Calculated properties

the reconstructed C54 TiSi2(001) slab with 0.6 Br per nm² adsorbed (surface unit cell of 1.57 nm²) was studied in r2SCAN+rVV10 (remark: a rebuilt layer, which a real surface needn't reach; from a provisional projection), where its ICOHP(Br-Ti), mean for added Br bonded to 2 Ti equals -2.56 eV and its mean ICOBI per Br–Ti bond, added Br with 2 Ti neighbors equals 0.46.
Within DFT-r2SCAN, an O atom (bonded to 3 In and 1 Zn; 2.82 Å from the defect) at an O vacancy with one H 4.1 Å away (charge +1; as H on metal; the missing O was bonded to 4 In; the metals nearest to the vacant site are In at 2.2 Å, In at 2.3 Å, In at 2.5 Å, In at 2.7 Å and Zn at 2.9 Å) in amorphous In-Zn-O with In:Zn = 5:1 (remark: not checked against measurements; a learned potential made the glass; without the cell's charged background, about 0.2 eV higher per unit of positive charge; with the core hole its sign may differ) is found to have an initial-state chemical shift of the O 1s binding energy from its mean in the defect-free film of -0.14 eV and an initial-state O 1s core-level binding energy shift relative to the same atom in the defect-free structure of 0.15 eV.
Within rev-vdW-DF2//r2SCAN+rVV10, the removal of one surface atom as SiBr(g) on H-covered 4H-SiC(0001) face (H:Si = 1:1 in the top layer) after 1.0 H per nm² are replaced by Br (surface unit cell of 0.98 nm²) (remark: not checked against measurements; an upper bound; on the hexagonally stacked one of this polytype's two terraces) is found to have a lowest removal energy found among the sites, with any ligands supplied by the surface of 9.17 eV.
polar orthorhombic (Pca21) Hf0.25Zr0.75O2 with Mg on 6.25% of the cation sites and compensating vacancies on 3.12% of the O sites (stress-free, one quasi-random Zr23Hf7Mg2O62 cell, uniform polarization reversal through the tetragonal structure) was studied in DFT-r2SCAN (remark: the same calculation in r2SCAN+rVV10 missed its lab check; real films switch at far lower fields), where its Ec,int from the path's maximum slope, forward direction equals 10.0 MV/cm and its intrinsic Ec from the steepest slope of the path (backward) equals 7.2 MV/cm.
Mn on Ga's site next to interstitial F in wurtzite GaN (P63mc) (charge -1, spin 2, about Cs symmetry, nucleus: Ga with 4 N at 1.94 to 1.95 Å, 3.19 Å from the atom with the most spin, mean of 2 alike) was studied in PBEsol on HSE06 geometries (remark: the isotropic part lacks core polarization), where its Fermi contact term for ⁶⁹Ga equals 21.3 MHz and its ⁶⁹Ga anisotropic hyperfine parameter b (A∥ = a + 2b) equals 1.22 MHz.
Within RPBE on r2SCAN geometries, vacancy-mediated rhodium diffusion in tetragonal Ru2Al3 (#139) (starting pair Rh_Al–V_Al, lowest pair with Rh at Ru's site, elemental or spontaneous-vacancy rich limits, no competing compounds) (remark: the same calculation in r2SCAN missed its lab check; an upper bound; diffusion in real samples may be far faster) is found to have an activation energy of diffusion with equilibrium vacancies, Ru-rich of 2.41 eV and an activation energy of diffusion with equilibrium vacancies, Al-rich of 3.53 eV.
Within DFT-r2SCAN, an O atom (bonded to 2 Ga and 1 Zn; 3.19 Å from the defect) at an O vacancy (charge 0; the missing O was bonded to 3 Ga; nearest metals Ga at 1.4 Å, Ga at 1.7 Å, Ga at 2.4 Å, Ga at 3.5 Å and In at 3.6 Å) in non-crystalline In–Ga–Zn oxide with [In]:[Ga]:[Zn] = 1:4:1 (remark: not checked against measurements; a learned potential made the glass; with the core hole its sign may differ) is found to have an initial-state chemical shift of the O 1s binding energy from its mean in the defect-free film of -0.65 eV and an initial-state O 1s core-level binding energy shift relative to the same atom in the defect-free structure of -0.14 eV.
Within DFT-r2SCAN, a Ga atom (bonded to 5 O; 3.36 Å from the defect) at interstitial H (charge -1; as H on metal; nearest metals Ga at 1.8 Å, In at 2.1 Å, In at 2.3 Å, In at 3.0 Å and Ga at 3.3 Å) in amorphous In-Ga oxide (In:Ga = 1:1) (remark: such values missed their lab check; a learned potential made the glass; usually not the lowest form at this charge) is found to have a ⁷¹Ga NMR quadrupolar coupling parameter C_Q of -14.8 MHz and a ηQ of 0.79.
A neutral Te atom on Ge's site in Ge(001) surface with a 2×1 surface unit cell and H termination (surface cell area 1.28 nm²) was studied in HSE06-D3(BJ)//r2SCAN+rVV10 (remark: r2SCAN+rVV10 missed its lab check; includes a rearrangement of the surface; its electronic state is in doubt), where its E(layer 3, under a dimer row) − E(layer 9) equals -1.08 eV.
Interstitial Cl in Ga3AlP4 (P-43m) (an ordered alloy) was studied in G0W0@r2SCAN + r2SCAN relaxation energies (remark: a lower state may be missing; not converged with the cell's size; not checked against measurements), where its transition level ε(+/-) measured from the VBM equals 1.50 eV.
the reaction Cu(dmap)2* + H* → Cu(dmap)* + Hdmap* on Al-terminated θ-CuAl2(001) (Hdmap: 1-dimethylamino-2-propanol, dmap: 1-dimethylamino-2-propoxide) was studied in harmonic transition-state theory on r2SCAN+rVV10//rev-vdW-DF2 (remark: the same calculation in rev-vdW-DF2 missed its lab check on barriers; a bond is so stretched that an adsorbate may be little more than its pieces), where its log10 of the forward reaction rate per site in s⁻¹ at unit coverages and 200 °C equals 0.0, its log10 of the forward reaction rate per site in s⁻¹ at unit coverages and 300 °C equals 2.3 and its log10 of the forward reaction rate per site in s⁻¹ at unit coverages and 400 °C equals 3.9.
Within r2SCAN+rVV10, a parallel bilayer of GaSe-type AlSe on ZrS2 with its upper layer shifted 1/6 of the cell's long diagonal from AbC CaaC stacking (sites lettered from the bottom, anions in capitals, strained to a common lattice, AbC AbbA is at 1/3) (remark: not checked against measurements) is found to have an energy relative to AbC AbbA stacking of 42.60 meV per unit cell, an interlayer distance between facing atomic planes of 3.507 Å and a ΔV (top vacuum − bottom vacuum) of 125.4 mV.
Within DFT-r2SCAN, Mo on Si's site in ZrSi2 (Cmcm) (the lowest of the inequivalent sites) is found to have a Mo Bader charge of -0.13 e, an atomic magnetic moment of molybdenum of 0 Bohr magnetons, a V_rel of 5.7 Å³, a minimum Mo-Si distance of 2.63 Å and a minimum Mo-Zr distance of 2.75 Å.
Within HSE06 at r2SCAN's lattice, a pair made of carbon at the nitrogen position and beryllium at the aluminum position (CN–BeAl) in w-AlN (charge +4, C1 symmetry, local vibrational mode: the highest of 3, mainly a stretch of N-C) is found to have a harmonic vibrational frequency (72-site supercell, single k-point) of 1233 cm⁻¹.
Within optB88-vdW//rev-vdW-DF2, the reaction MoCp2Cl2(g) + 2 CH3CH(CH3)OH(g) → Mo(s) + 2 CpH(g) + 2 CH3C(CH3)O(g) + 2 HCl(g) (remark: this method missed its lab check, putting depositions too far uphill) is found to have an E_elec(products) − E_elec(reactants) of 2.71 eV, a Gibbs free energy of reaction at 200 °C and 1 bar partial pressure of each gas of -0.15 eV, a Gibbs free energy of reaction at 300 °C and 1 bar partial pressure of each gas of -0.66 eV and a Gibbs free energy of reaction at 400 °C and 1 bar partial pressure of each gas of -1.16 eV.
Within RPBE-D3//r2SCAN+rVV10, BCl3 adsorbate on a hydroxylated monoclinic ZrO2(001) surface with a bridging OH coverage of 7.5 per nm² (molecular adsorbate, areal density 0.93 nm⁻²) (remark: not checked against measurements) is found to have an adsorbate binding energy Eb (more negative = stronger binding) of -1.47 eV.
Within optB86b-vdW on r2SCAN geometries, vacancy-mediated niobium diffusion in hexagonal TaB2 (#191) (substitutional on the Ta site, paired with V_Ta) (remark: not checked against measurements) is found to have a vacancy–solute binding energy, positive for attraction of -0.01 eV.
Within DD-RSH-CAM, niobium at the aluminum position (NbAl) in rhombohedral perovskite LaAlO3 (remark: less sure for a partly filled d or f shell; r2SCAN misplaces the host's 4f levels; the host's gap may be too wide) is found to have a transition level ε(2+/+) measured from the VBM of 4.56 eV, a transition level ε(2+/+) measured down from the CBM of 1.86 eV, a transition level ε(+/0) measured from the VBM of 5.15 eV, a transition level ε(+/0) measured down from the CBM of 1.26 eV, a transition level ε(0/-) measured from the VBM of 5.78 eV and a transition level ε(0/-) measured down from the CBM of 0.64 eV.
An O atom (bonded to 1 Ga and 3 Zn; 2.79 Å from the defect) at an O vacancy with one H 4.4 Å away (charge +1; as H on metal; the missing O was bonded to 2 Ga and 1 Zn; the metals nearest to the vacant site are Ga at 1.8 Å, Ga at 2.0 Å, Zn at 2.7 Å, Zn at 2.9 Å and Zn at 3.2 Å) in a-InGaZnO4 cooled at a rate of 3 × 10¹² K/s was studied in LAK on r2SCAN geometries (remark: such values missed their lab check; a learned potential made the glass), where its C_Q(¹⁷O) equals 2.41 MHz.
Within DFT-r2SCAN, an O atom (bonded to 2 Ga and 1 Zn; 3.12 Å from the defect) at interstitial H (charge -1; as H on metal; nearest metals Ga at 1.5 Å, Zn at 2.2 Å, Ga at 2.7 Å, Ga at 3.0 Å and Ga at 3.3 Å) in amorphous Ga-Zn oxide (Ga:Zn = 5:1) (remark: not checked against measurements; a learned potential made the glass; usually not the lowest form at this charge; includes a lasting rearrangement of the glass; without the cell's charged background, about 0.2 eV higher per unit of positive charge; with the core hole its sign may differ) is found to have an initial-state chemical shift of the O 1s binding energy from its mean in the defect-free film of -0.46 eV and an initial-state O 1s core-level binding energy shift relative to the same atom in the defect-free structure of 0.08 eV.
Within ωB97X-D3(BJ), the transition state of the gas-phase protolysis Ti(CH3)2Cp2 + HCl → Ti(CH3)Cp2Cl + CH4 (singlet PES) is found to have a H-C distance (forming bond) of 1.43 Å and a Mayer bond order of the developing hydrogen–carbon bond of 0.33.
Within PBEsol ΔSCF on r2SCAN+rVV10 geometries, an N atom (in a molecule with no bond to the surface; bonded to 2 C and Sn; accepting an H bond from O) of intact adsorbed Sn(NMe2)4 on (101) face of alpha-cristobalite SiO2 with 2.4 O-bound trimethylsilyl groups and 2.4 OH groups per square nanometre (adsorbate coverage of 0.61 per nm²) (remark: not checked against measurements; one of several forms of this termination; at best metastable, as a reacted form is lower) is found to have a ΔBE(N 1s) relative to N bound to 2 C and Sn in TDMASn vapor of -0.10 eV.
Within r2SCAN+rVV10, the reaction Si-O + H2 → Si-H + H-O of one molecule with one Si-O bond in a-Hf2Si2O5N2 (for a typical Si–O bond of 1.66 Å, with 2 O and 2 N neighbors on the attacked Si and 1 Si and 2 Hf on the leaving O, whose other bonds make angles of 92° and 97° with this bond) (remark: a learned potential made the glass; other bonds change too) is found to have a zero-point vibrational energy correction to the reaction energy (isolated molecule and bare glass as reactants) of 0.28 eV.
diffusion of the pair of substitutional S and a vacancy on Si sites in bulk tetragonal WSi2 was studied in DFT-PBEsol (remark: the same calculation in r2SCAN missed its lab check), where its barrier to migration equals 1.22 eV.